Simulation summary

crystal, space group, system, theory, remark, ⁹³Nb quadrupolar coupling constant (C_Q) [MHz], nuclear quadrupole coupling asymmetry η
monoclinic HfO2, P21/c, "Nb on Hf's site next to a vacancy of O, charge -3, spin 1, on the O site with 3 Hf at a mean 2.08 Å, about C1 symmetry, nucleus: Nb with 4 O at 2.10 to 2.24 Å and 1 Hf at 2.78 Å, part of the defect and with the most spin", HSE06, not checked against measurements; the ground state is unsure, -79.4, 0.64
monoclinic zirconia, P21/c, "substitutional chlorine on the oxygen site adjacent to substitutional niobium on the zirconium site (Cl_O–Nb_Zr), charge +1, spin 1/2, on the O site with 3 Zr at a mean 2.09 Å, about C1 symmetry, nucleus: Nb with 6 O at 2.03 to 2.20 Å and 1 Cl at 2.37 Å, part of the defect and with the most spin", HSE06, not checked against measurements, 73.3, 0.77